DFT results

(001) monoclinic Ag2 O3 S1 surface in P21/c, no. 14, film thickness 14.1 Å by WC => EA 3.43 eV
(100) monoclinic Br4 Cs2 Pb1 surface in C2/m, no. 12, film thickness 6.2 Å by DFT-r2SCAN => EA 1.72 eV
wurtzite LiBr in P63mc, (10-10) surface, 14.3 Å film by DFT (LDA) => EA 2.84 eV
Ca4BiTe2Br in I4/mmm, (100) surface, 15.7 Å film by DFT-HSE06 => EA 2.45 eV
(100) monoclinic Se3 Sn1 surface in P21/m, no. 11, film thickness 11.2 Å by DFT-PBEsol => EA 4.47 eV
Cs2OsCl5Br in I4mm, (100) surface, 10.9 Å film by DFT-r2SCAN => EA 5.21 eV
alpha-CuAlBr4 in P-42c, (101) surface, 15.0 Å film by HSE12 => EA 2.69 eV
(010) orthorhombic Cd1 Pb3 Se1 Te3 surface in Amm2, no. 38, film thickness 8.8 Å by HISS => EA 3.45 eV
(010) monoclinic Se1 Te2 Zn3 surface in Cc, no. 9, film thickness 12.6 Å by DFT-HSE06 => EA 3.38 eV
monoclinic Hf4 Pt1 S10 in C2/m, no. 12, ultrathin sheet, 1 ML by r2SCAN+rVV10 => EA 5.06 eV
(100) orthorhombic Ba3 Ge1 O1 surface in Pnma, no. 62, film thickness 7.5 Å by DFT-PBEsol => EA 1.72 eV
(010) monoclinic La2 S3 surface in C2/m, no. 12, film thickness 6.3 Å by DFT-HSE06 => EA 2.25 eV
Na2Li2HfO4 in C2/m, (001) surface, 12.2 Å film by vdW-DF2 => EA 1.32 eV
Zr2N2O in I4/mmm, (101) surface, 7.5 Å film by DFT-r2SCAN => EA 2.46 eV
Cd2HgS3 in Cmc21, (010) surface, 10.8 Å film by TM => EA 4.56 eV
CoTeBr in C2/m, sheet, 1 layer by N12-SX => EA 3.78 eV
FrRb4H5 in Immm, (100) surface, 6.4 Å film by DFT-HSE06 => EA 0.95 eV
(11-20) trigonal Au2 Ge2 Sc1 Y1 surface in P3m1, no. 156, film thickness 8.7 Å by DFT-HSE06 => EA 3.85 eV
(010) orthorhombic Cs1 Rb1 Sb1 Tl1 surface in Imm2, no. 44, film thickness 12.4 Å by TM => EA 1.66 eV
(11-20) hexagonal Cu1 Mg1 P1 surface in P63mc, no. 186, film thickness 3.9 Å by DFT-r2SCAN => EA 3.70 eV
(110) monoclinic Br4 Hg1 Tl2 surface in C2/m, no. 12, film thickness 8.4 Å by SCAN => EA 3.53 eV
Br4 Ca1 K2, thin film exposing the (100) face, ~12 Å thick, indexed on the ordered crystal's axes, outermost Br replaced by I by rev-vdW-DF2 => EA 2.22 eV
(010) monoclinic Br1 Cs5 H4 surface in C2/m, no. 12, film thickness 9.1 Å by BEEF-vdW => EA 1.61 eV
(001) tetragonal Cs4 O4 Ru1 surface in I4/m, no. 87, film thickness 8.8 Å by BEEF-vdW (remark: not the ground state; doubtful: the result may have an error that comes from the set-up or the analysis) => EA 1.91 eV
(100) orthorhombic S1 Te2 Zn3 surface in Imm2, no. 44, film thickness 12.4 Å by DFT-r2SCAN => EA 3.34 eV
(001) orthorhombic Ag1 N1 O3 surface in P21212, no. 18, film thickness 5.1 Å by r2SCAN+SOC => EA 4.11 eV
AuAsO3 in C2/m, (100) surface, 7.3 Å film by DFT-r2SCAN => EA 5.66 eV
(100) orthorhombic Al3 As2 Sb1 surface in Pmn21, no. 31, film thickness 12.4 Å by DFT-r2SCAN => EA 4.15 eV
(11-20) trigonal Bi1 Cs1 F6 Hg1 surface in P312, no. 149, film thickness 9.4 Å by DFT-r2SCAN => EA 3.33 eV
(10-11) rhombohedral Se3 Y2 surface in R-3c, no. 167, film thickness 8.8 Å by DFT-r2SCAN => EA 4.28 eV
monoclinic In1 S1 Sb1 in Cm, no. 8, ultrathin sheet, 1 ML by DFT-PBEsol (remark: doubtful) => EA 5.06 eV
Hf2S3Te in Pm, sheet, 2 layers by HLE17 (remark: doubtful) => EA 6.11 eV